DFT results

Task: estimate the r²SCAN result for Ti3Ir2PdGaAl2 in Amm2.
Answer: theoretical E$_g$ 0.00 eV

Task: estimate the SevenNet-l3i5 (machine-learned potential) result for cubic Sn$_3$InO in #221.
Answer: lowest zone-center optical phonon frequency (negative if imaginary) -237.7 1/cm

Task: estimate the GGA-PBEsol result for monoclinic Ga$_3$B$_2$As$_4$Sb in #8.
Answer: ΔH$_f$ 0.01 eV per atom

Task: estimate the MACE-MPA-0 (machine-learned potential) result for Ti3TaC2 in R-3m (remark: without LO-TO splitting).
Answer: top zone-centre optical mode 631 1/cm

Q: What does N12 give for monoclinic ordered ScAl$_{0.5}$In$_{0.5}$O$_3$ in #14?
A: The ΔH$_f$ is -2.80 eV per atom.

Task: estimate the HSE result for tetragonal AgCuIn$_2$Te$_4$ in #82 (at 1 GPa).
Answer: lattice constant a 6.328 Å, lattice constant c 12.64 Å, mass density 5.979 g cm⁻³, avg. NN distance r$_{NN}$ 2.670 Å, d$_{min}$(Te–first shell) 2.598 Å and d$_{max}$ from Te to its first coordination shell 2.804 Å

Task: estimate the HSE result for rhombohedral ordered Mg$_{0.4}$Hg$_{0.2}$Zn$_{0.4}$Se in #160 ([11$\bar{2}$0] axis strained uniaxially by +2%) (remark: without LO-TO splitting).
Answer: top zone-centre optical mode 319 1/cm

Task: estimate the GGA-PBEsol result for tetragonal KAuSe$_2$ in #127.
Answer: lowest zone-center optical phonon frequency (negative if imaginary) 21.51 1/cm, lattice thermal conductivity (κ$_{xx}$ + κ$_{yy}$ + κ$_{zz}$)/3 at room temperature 2.256 W m⁻¹ K⁻¹, phonon thermal conductivity perpendicular to the c-axis at room temperature 0.535 W m⁻¹ K⁻¹, c-axis phonon thermal conductivity κ$_{ph}$ at room temperature 5.698 W m⁻¹ K⁻¹ and lattice thermal conductivity (κ$_{xx}$ + κ$_{yy}$ + κ$_{zz}$)/3 at room temperature with one isotope per element 2.277 W m⁻¹ K⁻¹

Q: What does GGA-PBEsol give for orthorhombic Zr$_3$Ti$_3$MnCo$_2$Pd$_3$ in #35 (remark: doubtful: it relaxed to a cell whose proportions differ from the given one's by over 8%)?
A: The theoretical E$_g$ is 0.00 eV.

Q: What does r²SCAN give for Sc2HfZn in P4/mmm?
A: The mass density is 6.627 g cm⁻³, the avg. NN distance r$_{NN}$ is 2.979 Å, the lattice constant a is 3.212 Å, the lattice constant c is 8.105 Å and the mean Hf-site bond distance (CN = 12) is 3.195 Å.

Q: What does MS0 give for BaSr2SnO in P4/mmm?
A: The ΔH$_f$ is -1.55 eV per atom.

Task: estimate the HISS result for rhombohedral K$_2$InTlI$_6$ in #146.
Answer: theoretical E$_g$ (direct) 2.632 eV

Task: estimate the rVV10 result for monoclinic ordered MgVI$_{1.5}$Br$_{2.5}$ in #8 (remark: not the ground state).
Answer: V/N 29.3 Å^3/atom

Task: estimate the DFT-LDA result for tetragonal ordered BaS$_{0.5}$Te$_{0.5}$ in #123.
Answer: V/N 36.3 Å^3/atom

Q: What does SevenNet-0 (machine-learned potential) give for tetragonal ScAgF$_4$ in #123?
A: The B$_0$ is 87 GPa.

Q: What does LDA (VWN) give for Mo2WAl in P4/mmm?
A: The average DOS within approximately ±0.2 eV of the Fermi level is 0.942 states/eV per atom and the Fermi velocity averaged over the Fermi surface is 3.280 10⁵ m/s.